{"formula": "Pb0.255Sr0.745S", "sg": "Fm-3m", "case": "chemically disordered alloy", "xc": "r2SCAN+rVV10", "ΔH_mix [meV/atom]": 1.7, "interaction parameter Ω [eV per shared site]": 0.018, "theoretical density [g/cc]": 4.61, "relative volume of mixing ΔV_mix/V_Vegard [%]": 0.2}